DFT results

FeCo2Sn3 (Cmmm), -0.5% uniaxial strain along [100]; PET-OMat-S (machine-learned potential); elastic strain energy: 0.134 meV atom⁻¹; uniaxial stress (tension positive): -0.491 GPa
MoNbO5 (Amm2), -1.5% equibiaxial strain in (001); CHGNet 0.3.0 (machine-learned potential); elastic strain energy: 6.273 meV atom⁻¹; average of the two in-plane principal stresses (tension taken as positive): -4.899 GPa
Ti3NbSi8 (Pmm2), [100] axis strained uniaxially by +1%; PBEsol; elastic strain energy: 0.890 meV atom⁻¹; uniaxial stress (tension positive): 2.244 GPa
CoLi2GeO4 (P2/m), [010] axis strained uniaxially by +2%; PET-OMat-S (machine-learned potential); elastic strain energy: 2.611 meV atom⁻¹; uniaxial stress (tension positive): 4.495 GPa
Ti3Zr2Ba2O12 (R-3), +4.5% strain along the [11-20] axis, no transverse cell relaxation; PBEsol; elastic strain energy: 18.37 meV atom⁻¹; uniaxial stress (tension positive): 10.02 GPa
RuZrSr2O6 (I4/m), -3% equibiaxial strain in (001); MACE-MPA-0 (machine-learned potential); elastic strain energy: 20.10 meV atom⁻¹; average of the two in-plane principal stresses (tension taken as positive): -8.254 GPa
NiCo2FeB4 (Pm), [010] axis strained uniaxially by -1%; PBEsol; elastic strain energy: 1.004 meV atom⁻¹; uniaxial stress (tension positive): -3.236 GPa
ZnMgO2 (P-6m2), [0001] axis strained uniaxially by -0.8%; PET-OMAD-S (machine-learned potential); elastic strain energy: 0.369 meV atom⁻¹; uniaxial stress (tension positive): -1.353 GPa
FeCo (P-3m1), -0.5% equibiaxial strain in (10-10); MACE-MPA-0 (machine-learned potential); elastic strain energy: 0.311 meV atom⁻¹; average of the two in-plane principal stresses (tension taken as positive): -0.945 GPa
Au3Pd (I4/mmm), [001] axis strained uniaxially by -1.5%; PET-OMat-S (machine-learned potential); elastic strain energy: 0.365 meV atom⁻¹; uniaxial stress (tension positive): -0.446 GPa
AlScGa4N6 (Cm), [001] axis strained uniaxially by -1.2%; PBE; elastic strain energy: 1.141 meV atom⁻¹; uniaxial stress (tension positive): -2.494 GPa
Zr2SrBaO6 (Fm-3m), -0.8% equibiaxial strain in (111); rigid-ion Morse (force field); elastic strain energy: 1.747 meV atom⁻¹; average of the two in-plane principal stresses (tension taken as positive): -2.416 GPa